Computed values

Formula	Case	Method	Remark	Energy relative to 0.5 perovskite SrTiO3 + 0.5 perovskite CaZrO3 [meV per formula unit]
a (111) superlattice of perovskite SrTiO3 and CaZrO3	1 and 1 cation planes in turn, stress-free	LDA	not checked against measurements	130.4